Computed values

Formula & Symmetry & System & Functional & Remark & Result \\
\hline
Mo2C & Pbcn & Sn migration by the vacancy mechanism, on Mo's site, paired with a vacancy of Mo, axes a < c < b & PBEsol on r²SCAN geometries & the same calculation in r2SCAN missed its lab check & extrinsic diffusion activation energy (fixed vacancy concentration) 2.50 eV \\
OH-terminated amorphous HfO$_2$ (6.7 OH nm⁻²) & - & band of the antisymmetric Hf-O stretch of OH bonded to two Hf (the higher in wavenumber of 2 such; one mode per cell) at the reacting site after the step O-HfCl3* + H2O → O-HfCl2(OH)* + HCl (earlier: HfCl4 binds at O-H and loses Cl as HCl), cell area 1.2 nm² & GGA-PBEsol & such values missed their lab check in r2SCAN+rVV10; one small patch, and a learned potential made the glass; the product may have lower forms; less sure, as it couples to atoms that were held & ω$_{harm}$ 596 cm^-1 \\
S vacancy plus H close to the interface between amorphous SiO$_2$ and a MoS$_2$ monolayer & - & 1.5 Å from interface 1, on the MoS$_2$ monolayer side & HSE06+D3(BJ) & one site in one model; this method missed its lab check & Fermi-contact term A$_{iso}$ for Mo-95, atom of highest spin density, q = 0 47.7 MHz \\
otherwise clean Ge(001)-2×1 & - & reaction Ga(C2H5)2* → GaC2H5* + H* + C2H4(g) (β-hydride elimination; the group's β H atom goes to a surface Ge atom that is three or more bonds from its site) at the two atoms of one dimer (Ge-Ga(C2H5)2 and Ge-H), 2.56 nm² cell & RPBE//r²SCAN+rVV10 & not checked against measurements; the surface rearranged as it relaxed & ΔE to the non-interacting products (reaction energy) 0.43 eV; surface reaction energy excluding product desorption 0.43 eV; desorption energy of the gas-phase product 0.00 eV \\
initially bare amorphous InGaZnO4, then modified (added HCl: 7.7 per nm²) & - & recoil ejection of ZnCl from the surface, kick along the outward normal to the group ZnCl as a whole with ligands that it shared with its neighbours, which has 1 Zn-O, 2 Zn-Cl and 1 Cl-Zn bonds to the surface and whose Zn lies 0.91 Å below the highest atom, 1.16 nm² cell at 0 K & r²SCAN+rVV10 on r²SCAN geometries & not checked against measurements; a learned potential made the glass & unrelaxed removal energy of neutral ZnCl (all atoms fixed) 7.40 eV \\
Al$_3$Ni$_5$ & Cmmm, #65 & rearranged defect that started as N on the Al site, relaxed from the 4j Al site, with a shorter than b & GGA-PBEsol & not checked against measurements; a host atom left its site as it relaxed & formation energy relative to the most stable N site in the extreme Ni-rich limit, where a native defect has zero formation energy 0.83 eV; formation energy relative to the most stable N site in the extreme Al-rich limit, where a native defect has zero formation energy 1.40 eV; defect formation energy relative to the lowest-energy N site, with chemical potentials halfway between their extremes 1.12 eV \\
MnSn(CO)$_5$Cl$_3$ in solid form & - & crystal of discrete molecules packed in P21/c, 8 f.u. in the primitive cell & r²SCAN-D4//rev-vdW-DF2 & the same calculation in rev-vdW-DF2 missed its lab check on differences between like compounds; melting and decomposition are ignored; this method overstates metal-organics' vapor pressures, on average over tenfold; a very soft mode may overstate the entropy and pressure & log10 of the vapor pressure in Pa at 25 °C 0.0; log10 of the vapor pressure in Pa at 75 °C 2.4; log10 of the vapor pressure in Pa at 125 °C 4.1; solid–vapour equilibrium temperature at 1 Torr 342 K \\
O-site C near the a-HfO$_2$/a-In$_2$O$_3$ interface & - & 6.4 angstroms inside the In$_2$O$_3$ (amorphous) from interface 1 & r²SCAN & one site in one model; one charge is only metastable; includes a wider rearrangement of the stack; an unsure charge correction; its depth differs with its charge; the same calculation in HSE06 missed its lab check & thermodynamic transition level ε(+6/+5) relative to the valence band maximum of amorphous In$_2$O$_3$ 4.65 eV; thermodynamic transition level ε(+6/+4) relative to the valence band maximum of amorphous In$_2$O$_3$ 2.65 eV \\
vanadium disilicide (VSi$_2$) & P6$_2$22, #180 & freestanding 0.74-nm-thick (10$\bar{1}$1)-oriented thin film, 16 atomic planes, both surfaces truncated at the Si plane 0.60 Å above the next Si plane, current in the [1$\bar{2}$10] direction at 300 K, site-projected within atomic spheres & r²SCAN & magnetic here, unlike the bulk, perhaps spuriously; functionals differ widely on its moments & G$_{layer}$/G$_{total}$ (ballistic, layer 7 from the top, Si) 0.6 %; G$_{layer}$/G$_{total}$ (ballistic, layer 8 from the top, Si) 0.7 %; G$_{layer}$/G$_{total}$ (ballistic, layer 9 from the top, Si) 0.6 %; G$_{layer}$/G$_{total}$ (ballistic, layer 10 from the top, Si) 0.6 %; layer-resolved ballistic conductance fraction (layer 11 from the top, mixed V–Si plane) 14.5 %; G$_{layer}$/G$_{total}$ (ballistic, layer 12 from the top, V) 13.3 % \\
protolytic elimination of H$_2$ from AlH(CH$_3$)$_2$ + PH$_3$ to form Al(CH$_3$)$_2$(PH$_2$) in the gas phase & - & - & transition-state theory with Eckart tunneling on CCSD(T)//ωB97X-D3(BJ) & the same calculation in ωB97M-V missed its lab check on rates & log10 of the high-pressure-limit rate constant (cm³ molecule⁻¹ s⁻¹) at 100 °C -23.5; log10 of the high-pressure-limit rate constant (cm³ molecule⁻¹ s⁻¹) at 200 °C -21.5; log10 of the high-pressure-limit rate constant (cm³ molecule⁻¹ s⁻¹) at 300 °C -20.1; log10 of the high-pressure-limit rate constant (cm³ molecule⁻¹ s⁻¹) at 400 °C -19.0 \\
Mg diffusion along the Σ17 (410)[001] symmetric tilt grain boundary in fcc Cu & - & - & r²SCAN & this method missed its lab check; may depend on the cell's width & sum of migration energy along [001] and any defect formation energy 1.45 eV; activation energy in the easiest direction minus the bulk value -0.34 eV; ΔQ + E$_{seg}$ for the direction of lowest activation energy, with ΔQ = Q$_{gb}$ − Q$_{bulk}$ -1.33 eV \\
CH$_3$CCH adsorbed on the Ir(100) surface & - & - & detailed balance with unit sticking on RPBE//rev-vdW-DF2 & the same calculation in rev-vdW-DF2 missed its lab check on binding energies & log₁₀ of the desorption rate coefficient in s⁻¹ at 200 °C -10.8; log₁₀ of the desorption rate coefficient in s⁻¹ at 300 °C -5.8; log₁₀ of the desorption rate coefficient in s⁻¹ at 400 °C -2.4 \\
wurtzite gallium mononitride & - & Ca–Cd complex (Ca$_{\mathrm{Ga}}$–Cd$_{\mathrm{Ga}}$), energetically preferred configuration in each charge state & HSE & the spin is unsure; not checked against measurements & defect relaxation volume for q = 0 19.8 Å3; formation energy sensitivity to equibiaxial tensile strain in the (001) plane for the defect with charge 0, ∂E$_{form}$/∂ε -454 meV/%; slope of defect formation energy vs. axial tensile strain, uniaxial stress in the [100] direction, q = 0 -154 meV/% \\
atomic Ir on a single HfS$_2$ sheet (1T polytype, isolated adatom) & - & - & rev-vdW-DF2 & the same calculation in r2SCAN+rVV10 missed its lab check on metal adatoms & ΔE$_{ads}$ from the free atom (negative = exothermic) -5.252 eV \\
an Al vacancy near the interface of SiO2 on the polar faces of Al0.25Ga0.75N & - & 5.9 Å into the Al0.25Ga0.75N from interface 1, the metal face, (0001), of Al0.25Ga0.75N against SiO2, at a site bonded to 4 N & r²SCAN & one site in one model; not converged with the cell's size; an unsure charge correction; a broken-symmetry spin state; the same calculation in HSE06 missed its lab check & effective correlation energy U_eff at charge state -1 0.55 eV \\
amorphous indium gallium zinc oxide with an atomic ratio of In:Ga:Zn = 4:1:1 & - & Ga atom (with a share of the trapped electrons; neighbours O at 1.88, 1.89 and 1.90 Å; nearest metal In at 2.73 Å; 1.61 Å from the defect) at an O vacancy (charge 0; the missing O was bonded to 2 In and 1 Ga; nearest metals Ga at 1.6 Å, In at 1.8 Å, In at 2.5 Å, In at 3.3 Å and In at 3.5 Å) & LAK ΔSCF on r²SCAN geometries & not checked against measurements; a learned potential made the glass & XPS chemical shift ΔE$_b$ of the Ga 2p level relative to its mean in the defect-free film -0.52 eV \\